First-principles data

the gas-phase dissociative electron attachment e⁻ + Sc(OMe) → Sc + OCH3⁻ by PBE0-D3(BJ)//ωB97X-D3(BJ) (remark: not checked against measurements) -> thermochemical threshold energy at 0 K 3.00 eV
bare Mo(110), reaction MoCp2H2 → C10H11Mo* + H* (by C-H scission; MoCp2H2 = bis(cyclopentadienyl)dihydridomolybdenum) at a full inhibitor layer of butanethiol (bound by BuSH → C4H9S* + ½ H2; 5.9 per nm²), 1.54 nm² cell, gas at 10 Pa by transition-state theory on r2SCAN+rVV10 (remark: not checked against measurements; a structure isn't fully relaxed; from a constrained structure, not a true saddle; the final products' energy is unknown; the inhibitors move aside, over an unknown barrier; with estimated vibrations) -> log10 of the net rate per site in s⁻¹, ignoring competing reactions (150 °C) -54.8, log10 of the net rate per site in s⁻¹, ignoring competing reactions (250 °C) -44.5, log10 of the net rate per site in s⁻¹, ignoring competing reactions (350 °C) -37.6
gas-phase reaction AlH2(NEt2) → AlH2(NHEt) + C2H4 by transition-state theory on CCSD(T)//PBE0-D3(BJ) (remark: not checked against measurements) -> log10 of the high-pressure rate constant in s⁻¹ (200 °C) -21.3, log10 of the high-pressure rate constant in s⁻¹ (300 °C) -15.1, log10 of the high-pressure rate constant in s⁻¹ (400 °C) -10.8
AlN, Al self-interstitial, charge +2, spin 1/2, about C3v symmetry, nucleus: N with 5 Al at 1.83 to 2.21 Å, 1.83 Å from the atom with the most spin, mean of 3 alike by PBEsol on HSE06 geometries (remark: this charge is never the stable one) -> isotropic ¹⁴N hyperfine coupling a 17.9 MHz, axial ¹⁴N hyperfine coupling b (A∥ = a + 2b) 1.45 MHz, quadrupole coupling eQVzz/h of ¹⁴N -0.10 MHz, net spin on the atom (in its Voronoi cell) 0.034 electrons
gas-phase reaction TeMe(NEtMe) → TeMe + NEtMe by ωB97M-V//PBE0-D3(BJ) (remark: not checked against measurements; spin-orbit coupling is treated only roughly) -> bond dissociation enthalpy at 298 K 163.1 kJ/mol, Gibbs energy of reaction at 298 K and 1 bar 111 kJ/mol, Gibbs energy of reaction at 500 K and 1 bar 75 kJ/mol, Gibbs energy of reaction at 700 K and 1 bar 40 kJ/mol
gaseous ZnClI, name: chloroiodozinc by CCSD(T)//ωB97X-D3(BJ) (remark: not checked against measurements) -> adiabatic ionization energy 9.95 eV, adiabatic electron affinity 1.16 eV
the reaction RuCp2(g) + 10 O2(g) → Ru(s) + 10 CO2(g) + 5 H2(g) by CCSD(T) with measured sublimation enthalpies -> reaction enthalpy at 298 K -43.27 eV
Si-substituted wurtzite GaN (cation-site fraction 12.5%) with compensating cation vacancies (cation-site fraction 4.17%), stress-free, single Ga40Si6N48 special quasirandom structure, collective polarization reversal through the hexagonal-BN-like intermediate by DFT (PBEsol) (remark: not checked against measurements) -> switching barrier 409.1 meV per formula unit, energy of the reversed state relative to the start, with the dopants left in place 8.3 meV per formula unit, spontaneous polarization (half the charge switched along c) 136.5 μC/cm²
Pt(MeCp)Me3 adsorbed on amorphous Al2O3 with 7.2 F per nm², coverage 0.90 per nm², intact by r2SCAN+rVV10 (remark: one small patch, and a learned potential made the glass; the surface is metastable, as it has a lower form) -> shortest bond from adsorbate C to surface Al 2.29 Å, largest change in Pt-C bond length on adsorption 0.081 Å, largest change in C-C bond length on adsorption 0.031 Å
gaseous dimethyl ether (Me2O), O atom (bonded to 2 C), free molecule by PBEsol ΔSCF on r2SCAN+rVV10 geometries -> core-level O 1s binding energy (from the vacuum level, calibrated to one measured line) 538.78 eV, core-level O 1s binding-energy shift (relative to O bonded to 2 H in gaseous H2O) -1.12 eV
OSG network (SiCOH) of composition Si32C16O48H32 whose bridging units are 25% CH2, one Kr atom by transition-state theory on r2SCAN+rVV10 (remark: not checked against measurements; the glass is a bond-switching model; uncertain by an order of magnitude or more; a real film may be far more permeable) -> log10 of the permeability in mol/(m s Pa) (dilute gas, 200 °C, median over 5 cells) -24.0, log10 of the permeability in mol/(m s Pa) (dilute gas, 400 °C, median over 5 cells) -21.1
Nb(NMe2)5 adsorbed on bare Cu(111), intact molecule, surface coverage 0.67 nm^-2 by r2SCAN+rVV10 -> net Bader charge on the adsorbate 0.06 e, work function change on adsorption -1.06 eV
SiH2Cl adsorbed on Ni/Si-terminated NiSi(111) precovered with 1.9 acac per nm², 1.54 nm² cell, acac: acetylacetonate by r2SCAN+rVV10//rev-vdW-DF2 (remark: the same calculation in rev-vdW-DF2 missed its lab check on clean surfaces; the clean surface's cell may differ in width) -> change in adsorption energy from the clean surface (positive if weaker) 0.13 eV
ferroelectric LiTaO3, Mg interstitial by hybrid DFT (HSE06) (remark: a lower state may be missing; a further charge may be stable; this method missed its lab check) -> lowest stable charge 0.00 e
reactant complex of the gas-phase reaction Zr(N(CH3)2)4 + SiH3NHSiH3 → Zr(N(SiH3)2)(N(CH3)2)3 + HN(CH3)2, singlet; second reactant: a molecular model of an imide bridge; surface modeled: silicon nitride by ωB97X-D3(BJ) -> H-N distance (bond that the reaction forms) 2.95 Å, H-N Mayer bond order (bond that the reaction forms) 0.00
the gas-phase dissociative ionization e⁻ + CoHCl → CoCl⁺ + H + 2 e⁻ by B2GP-PLYP-D3(BJ)//ωB97X-D3(BJ) (remark: not checked against measurements) -> thermochemical threshold energy at 0 K 11.32 eV
gas-phase ion-pair formation e⁻ + Mg(NH2)(NEt2) → Mg(NEt2)⁺ (rearranged) + NH2⁻ + e⁻ by B2GP-PLYP-D3(BJ)//ωB97X-D3(BJ) (remark: not checked against measurements) -> thermochemical threshold energy at 0 K 9.52 eV
hydrogenated amorphous silicon carbide (SiC:H) with 42% H (modelled as Si40C44H60), reaction Si-CH3 + H2 → Si-H + CH4 of one molecule with one Si-CH3 bond, at one 1.88 Å bond picked as typical, with the attacked Si bonded to 4 C, and the leaving C to 3 H and 1 Si at angles of 106°, 108° and 120° to the bond, at the transition state by r2SCAN+rVV10 (remark: the glass is a bond-switching model; other bonds change too) -> imaginary wavenumber with the rest of the glass held still 1363 cm-1, distance from the attacked Si to the leaving C 2.29 Å, distance from the attacked Si to the molecule's attacking H 1.74 Å, distance from the molecule's attacking H to the transferred H 1.09 Å, distance from the leaving C to the transferred H 1.35 Å
initially bare rutile TiO2(110), after replacing 0.9 O per nm² by 2 Cl each, 1.15 nm² cell by r2SCAN+rVV10 (remark: a rebuilt layer, which a real surface needn't reach; sensitive to the slab's thickness) -> shift of the vacuum level from the unmodified surface (against the potential deep in the slab) 0.41 eV
CH3NH2 adsorbed on the Rh(111) surface by optB88-vdW//rev-vdW-DF2 (remark: the same calculation in rev-vdW-DF2 missed its lab check on binding energies) -> harmonic free energy of adsorption at 10 Pa (200 °C) -0.11 eV, harmonic free energy of adsorption at 10 Pa (300 °C) 0.14 eV, harmonic free energy of adsorption at 10 Pa (400 °C) 0.38 eV
amorphous In-Ga-Zn oxide (In:Ga:Zn = 1:4:1), Ga atom (bonded to 5 O; to 4 O without the defect; 3.70 Å from the defect) at an O vacancy (charge +2; the missing O was bonded to 1 In and 2 Ga; nearest metals Ga at 1.7 Å, Ga at 2.1 Å, In at 2.8 Å, Zn at 3.0 Å and Ga at 3.4 Å) by DFT (r2SCAN) (remark: such values missed their lab check; a learned potential made the glass) -> quadrupole coupling C_Q of ⁷¹Ga -8.8 MHz, field-gradient asymmetry η 0.52
1T-HfS2 (P-3m1), Y on Hf's site, with the pure elements as reservoirs by hybrid DFT (HSE06) (remark: a hybrid suits this metal reservoir poorly; not checked against measurements) -> formation energy with Fermi level in mid gap 0.02 eV, most stable charge with Fermi level in mid gap -1 e, formation energy with Fermi level at valence band top (charge -1) 0.93 eV
gas-phase transition state leading from H2O + SiCl(OSiH3)3 to HCl + Si(OH)(OSiH3)3, singlet path; second reactant: a molecular model of a chloride; surface modeled: silica by ωB97X-D3(BJ) -> Si-O distance (forming bond) 1.83 Å, Si-O Mayer bond order (forming bond) 0.76
Pca2_1 HfO2 (001) slab in vacuum (8 cation layers), polar c axis, 2 O replaced by 2 F apiece on each surface per 26 Å² cell, faces labeled by the as-cut polarization by r2SCAN+rVV10 (remark: not checked against measurements; the film left that phase as it relaxed, and what it became depends on the search) -> mean cation Bader charge in cation layer 1 (counted from the polarization's positive face) 2.75 e, mean cation Bader charge in cation layer 2 (counted from the polarization's positive face) 2.65 e, mean cation Bader charge in cation layer 3 (counted from the polarization's positive face) 2.65 e, mean cation Bader charge in cation layer 4 (counted from the polarization's positive face) 2.65 e, mean cation Bader charge in cation layer 5 (counted from the polarization's positive face) 2.65 e, mean cation Bader charge in cation layer 6 (counted from the polarization's positive face) 2.65 e